Simulation summary

- Rb2LiScH6 (Fm-3m): r²SCAN shear modulus (Hill average) 15.57 GPa, Young's modulus (Hill average) 38.37 GPa, Poisson's ratio (Hill average) 0.232, longitudinal speed of sound in a polycrystal 4.222 km/s, transverse speed of sound in a polycrystal 2.494 km/s
- HfZrMo4O16 (Pm), +1.6% biaxial strain in the (001) plane, other dimensions held: GGA-PBEsol energy relative to the unstrained cell 2.981 meV/atom, mean in-plane stress, positive in tension 1.965 GPa
- rhombohedral AlSc₃Se₃S₃ (R3): HSE calculated smallest direct gap 2.674 eV
- tetragonal intermetallic TiNi₂In (P4/mmm): BEEF-vdW lowest optical phonon at the zone centre (negative if imaginary) 101.7 cm⁻¹
- rhombohedral manganese cobalt aluminum germanide (Mn₂Co₄AlGe) (R3̄m): optB88-vdW density of states within about 0.2 eV of the Fermi level 0.390 states/eV per atom, spin polarisation near the Fermi level 94.29 %, largest spin moment on one atom 2.809 μB
- tetragonal intermetallic Ru₃Mo₄ (I4/mmm): GGA-PBEsol (remark: doubtful: the cell is unstable against strain in DFT) elastic constant C11 297.7 GPa, elastic constant C12 322.5 GPa, elastic constant C13 232.4 GPa, elastic constant C33 317.8 GPa, elastic constant C44 100.4 GPa
- tetragonal intermetallic NbW₆Al (P4/mmm): HSE (remark: doubtful: it includes the strain energy of another functional's geometry) energy of formation 0.1 eV per atom
- hexagonal intermetallic Nb₂Co₃Pb (P6₃/mmc): GGA-PBE largest spin moment on one atom 0.000 μB
- orthorhombic intermetallic Ir₃AgCu₄ (Pmm2): SG4 energy of formation 0.2 eV per atom
- monoclinic strontium chromium oxide (SrCr₂O₅) (P2₁/m): WC largest spin moment on one atom 1.798 μB
- In5Zn (Pmma): r²SCAN calculated band gap 0.0 eV
- SnS2O6 (P-3m1): LDA calculated band gap 2.8 eV